First-principles data

Er₂WO₆ (P2/c) / DFT-r2SCAN / depth of the self-trapped electron's level 1.63 eV / electron self-trapping energy 0.72 eV
Zr₂Ge(332) surface (I4/mcm) / DFT (LDA) / surface energy 2.18 J/m2
Na₃InO₃ (P2₁/c) / DFT-HSE06 / computed least direct gap 3.12 eV / computed band gap with spin-orbit coupling 3.11 eV
Zn₄InGaO₇ (P6₃/mmc) / DFT-HSE06 / computed least direct gap 2.79 eV
Y₈C₃O₂ (C2/m) / DFT-r2SCAN / net magnetic moment 0.00 μB/atom
Zr₃AlO(130) surface (Cmcm) / DFT-r2SCAN (remark: on (130), next to Zr) / barrier to splitting adsorbed H2 in r2SCAN 0.05 eV / transition-state energy for splitting H2 in r2SCAN -0.46 eV
Zr₂Zn₂In (Cmmm) / DFT-r2SCAN / formation energy -0.41 eV/atom
wurtzite zinc selenide / DD-RSH-CAM with spin-orbit coupling / computed band gap 2.97 eV; vs experiment: band gap = 2.79 eV (wurtzite, 0 K)
Cd3ZnSe4 (P-43m) / the study of doping limits (r2SCAN+rVV10, against HSE06's band edges) / n-type doping limit below the conduction-band bottom -0.69 eV / p-type doping limit above the valence-band top -0.19 eV / lower doping limit -0.69 eV
antimony phosphate (P2₁/m) / r2SCAN+rVV10 / density 4.46 g/cm³ / energy above competing phases -73 meV/atom / cohesive energy 5.02 eV/atom; vs experiment: density = 4.45 g/cm³ (X-ray density)
Ti3Al2O (P4132), (100) surface / DFT-r2SCAN / surface energy 2.14 J/m2
BaSnS3 (Pnma), (012) surface / DFT-r2SCAN / surface energy 0.42 J/m2
Sn2(BF4)F3 (P21/c) / G0W0 with spin-orbit coupling / computed band gap 7.40 eV
Gd₃Ni₂Ga₉ (Immm) / DFT-r2SCAN / bulk modulus 91 GPa
InSb2Se (P4/mmm), (210) surface / DFT-PBEsol / surface energy 0.35 J/m2
Mn2Ga2Si (P-3m1), (01-12) surface / DFT-r2SCAN / surface energy 1.19 J/m2
silicon arsenide(0001) surface (P6₃/mmc), against: water / r2SCAN+rVV10 / semilocal ionisation energy 4.89 eV / semilocal electron affinity 4.30 eV
Pt₃₁AuS₃₂ (Immm) / DFT-r2SCAN / volume 18.8 Å³/atom
V₃GaC₂ (P6₃/mmc) / DFT-PBEsol / shear modulus 155 GPa / Young's modulus 377 GPa
Ca₄Zr₃V₈WO₃₂ (Cm) / DFT-r2SCAN / volume 12.5 Å³/atom
Y₂HfO₅ (Cmcm) / derived from HSE06, and from the study of self-trapping (r2SCAN, with the carrier's self-interaction removed), with any spin-orbit correction / computed band gap, with any spin-orbit shift, less the depth of the self-trapped hole's level 3.77 eV
Sc₅SiS₄ (I4/m), Hᵢ / DFT-r2SCAN / binding energy of one added H atom -0.64 eV / volume that one added H atom takes up 2.7 Å³ / change of the cell's net moment with one H atom added 0.00 μB
SrYPd2 (P21/m), (001) surface / r2SCAN+rVV10 / surface energy 0.83 J/m2
Pd5AgTe (P4/mmm) / DFT-r2SCAN / bulk modulus 142 GPa